Computed values

Formula  Space group  Functional  Theoretical Eg^dir [eV]
ZrGeO₄  I4₁/a, No. 88  r2SCAN meta-GGA  4.72
ScPO₄  Cmcm, No. 63  r²SCAN+D4  4.21